Calculated properties

According to r²SCAN with spin–orbit coupling, mobile electrons in tribarium silicate (P-43m) has a Seebeck coefficient at 900 K (doping 1e+18 per cm³) of -530 μV/K, a Seebeck coefficient at 900 K (doping 1e+19 per cm³) of -334 μV/K, a Seebeck coefficient at 900 K (doping 1e+20 per cm³) of -153 μV/K and a Seebeck coefficient at 900 K (doping 1e+21 per cm³) of -77 μV/K.